## LaNiRuSi$_{2}$ [P4/nmm]
DFT-PBEsol results
energy of formation: -0.85 eV/atom

## V$_{4}$FeS$_{4}$ [I4/m]
PET-OMat-S (machine-learned potential) results
energy of formation: -0.81 eV/atom

## Zr$_{2}$Ti$_{2}$Ge$_{3}$ [C2/m]
DFT-PBEsol results
energy of formation: -0.40 eV/atom

## BaSrIrO4 [Cmmm]
mBEEF results
remark: doubtful: it includes the strain energy of another functional's geometry
energy of formation: -2.08 eV/atom

## Rb$_{3}$K$_{2}$CuAsP [R-3m], R-3m configuration, 100% heteroatomic pairs
PET-MAD-S 1.6 (machine-learned potential) results
energy of formation: -0.42 eV/atom

## ZrW$_{2}$HfC$_{4}$ [C2/m]
SevenNet-0 (machine-learned potential) results
energy of formation: -0.51 eV/atom

## HfRuGa$_{2}$ [Cmcm]
DFT-HSE06 results
energy of formation: -0.54 eV/atom

## Mn2Ir3Zn [P4/mmm]
DFT (LDA) results
remark: not the ground state; doubtful: it includes the strain energy of another functional's geometry
energy of formation: -0.16 eV/atom

## FeCo$_{3}$Ge [Cmcm]
DFT-HSE06 results
remark: doubtful: it includes the strain energy of another functional's geometry
energy of formation: -0.30 eV/atom

## Cu$_{2}$SiSeS$_{2}$ [Cc]
DFT-HSE06 results
energy of formation: -0.52 eV/atom

## Ag$_{2}$ZnSnS$_{3}$Te [Cm]
DFT-HSE06 results
energy of formation: -0.41 eV/atom

## VPSe [Immm]
DFT-PBEsol results
energy of formation: -0.66 eV/atom

## Bi$_{6}$Se$_{4}$S$_{2}$Te$_{3}$ [Cm]
rev-vdW-DF2 results
energy of formation: -0.31 eV/atom

## BaCoS$_{2}$O$_{8}$ [R-3]
DFT-PBEsol results
energy of formation: -1.79 eV/atom

## Cu$_{2}$HgSnS$_{2}$Se$_{2}$ [Ama2]
optPBE-vdW results
remark: doubtful: it includes the strain energy of another functional's geometry
energy of formation: -0.28 eV/atom

## NbZrAl$_{4}$ [F-43m]
RPA@r2SCAN results
energy of formation: -0.43 eV/atom

## VTaCSe$_{2}$ [P3m1]
mBEEF results
remark: doubtful: it includes the strain energy of another functional's geometry
energy of formation: -0.67 eV/atom

## Ag$_{3}$Ni [P4/mmm]
vdW-DF-cx results
remark: doubtful: it includes the strain energy of another functional's geometry
energy of formation: 0.16 eV/atom

## La$_{3}$NbSb$_{5}$ [P6$_{3}$/mcm]
DFT-PBEsol results
energy of formation: -0.95 eV/atom

## MgZr$_{3}$Ir$_{2}$NiIn$_{2}$ [Amm2]
SOGGA results
energy of formation: -0.57 eV/atom

## Mg3HgZn4Se8 [P3m1]
DFT-PBEsol results
energy of formation: -0.79 eV/atom

## HfSnSe2Te2 [C2/m]
rev-vdW-DF2 results
energy of formation: -0.63 eV/atom

## BaCdH4F8 [F222]
DFT (LDA) results
remark: doubtful: it includes the strain energy of another functional's geometry
energy of formation: -2.47 eV/atom

## MoNi$_{2}$Si$_{2}$ [I4/mmm]
SCAN results
remark: doubtful: it includes the strain energy of another functional's geometry
energy of formation: -0.38 eV/atom